crystal, symmetry, system, method, result
orthorhombic Tl3H2F, "Immm, no. 71", at 1.5 GPa, PBEsol+D3(BJ), electronic density of states near the Fermi level (within about 0.2 eV) 0.160 states/eV per atom
KSi, P3m1, -, r²SCAN+D4, electronic density of states near the Fermi level (within about 0.2 eV) 0.309 states/eV per atom; mean carrier speed at the Fermi energy 3.475 10⁵ m/s